Computed values

CaAs2 [Pnma] | DFT-HSE06 | computed band gap 0.0 eV
orthorhombic K3MoN3 [Cmcm, #63] | DFT-r2SCAN | computed band gap 1.6 eV
triclinic CeSe4Br6 [P-1, #2] | DFT-HSE06 | computed band gap 1.5 eV
KErMgCl6 [P-31c] | DFT-HSE06 (remark: 4f levels left out) | computed band gap 6.9 eV
triclinic ZnGa6Sn [P-1, #2] | DFT-r2SCAN | computed band gap 0.0 eV
monoclinic SnO(SO4) [C2/c, #15] | DFT-HSE06 | computed band gap 4.9 eV
cubic Rb2CaGeI6 [Fm-3m, #225] | r2SCAN+rVV10 | computed band gap 3.0 eV
trigonal Ta3Mn8Ga [P3m1, #156] | DFT-r2SCAN | computed band gap 0.0 eV